## Ca3Cu2Sn3 [Cmcm]
DFT-r2SCAN results
reflectance (450 nm): 49 %
reflectance (550 nm): 52 %
reflectance (633 nm): 53 %
reflectance (650 nm): 53 %

## Ca2Au3Zn4Al [P-4m2]
DFT-r2SCAN results
reflectance (450 nm): 67 %
reflectance (550 nm): 74 %
reflectance (633 nm): 75 %
reflectance (650 nm): 74 %

## Mo2NiP3 [C2/m]
DFT-r2SCAN results
reflectance (450 nm): 48 %
reflectance (550 nm): 53 %
reflectance (633 nm): 52 %
reflectance (650 nm): 53 %

## Y2MgN [P63/mmc]
DFT-r2SCAN results
reflectance (450 nm): 44 %
reflectance (550 nm): 52 %
reflectance (633 nm): 63 %
reflectance (650 nm): 64 %

## Heusler Ni2VGa
DFT-r2SCAN results
reflectance (450 nm): 62 %
reflectance (550 nm): 55 %
reflectance (633 nm): 50 %
reflectance (650 nm): 48 %

## Sr2Au4GeSi3 [P-4m2]
DFT-r2SCAN results
reflectance (450 nm): 44 %
reflectance (550 nm): 51 %
reflectance (633 nm): 58 %
reflectance (650 nm): 60 %

## ScZn2Ge2 [Cmcm]
DFT-r2SCAN results
reflectance (450 nm): 61 %
reflectance (550 nm): 62 %
reflectance (633 nm): 61 %
reflectance (650 nm): 61 %

## ZrAu3Al2 [P6_3/mmc]
DFT-r2SCAN results
reflectance (450 nm): 49 %
reflectance (550 nm): 53 %
reflectance (633 nm): 56 %
reflectance (650 nm): 56 %

## NbRh3Al2 [P4/mmm]
DFT-r2SCAN results
reflectance (450 nm): 49 %
reflectance (550 nm): 57 %
reflectance (633 nm): 53 %
reflectance (650 nm): 53 %

## Ca2CuAu4Ga3 [P-4m2]
DFT-r2SCAN results
reflectance (450 nm): 62 %
reflectance (550 nm): 68 %
reflectance (633 nm): 71 %
reflectance (650 nm): 71 %

## CoNi [R-3m]
DFT-r2SCAN results
reflectance (450 nm): 64 %
reflectance (550 nm): 64 %
reflectance (633 nm): 67 %
reflectance (650 nm): 68 %

## Cs4AgAu3 [Pmm2]
DFT-r2SCAN results
reflectance (450 nm): 31 %
reflectance (550 nm): 29 %
reflectance (633 nm): 28 %
reflectance (650 nm): 28 %

## LaCuAu11 [C2/m]
DFT-r2SCAN results
reflectance (450 nm): 49 %
reflectance (550 nm): 59 %
reflectance (633 nm): 66 %
reflectance (650 nm): 68 %

## Ca3CuAl4 [Pmmn]
DFT-r2SCAN results
reflectance (450 nm): 49 %
reflectance (550 nm): 56 %
reflectance (633 nm): 57 %
reflectance (650 nm): 58 %

## Y3Cu8In [R3m]
DFT-r2SCAN results
reflectance (450 nm): 57 %
reflectance (550 nm): 54 %
reflectance (633 nm): 58 %
reflectance (650 nm): 58 %

## BaMg4Pd [Pmma]
DFT-r2SCAN results
reflectance (450 nm): 63 %
reflectance (550 nm): 64 %
reflectance (633 nm): 65 %
reflectance (650 nm): 65 %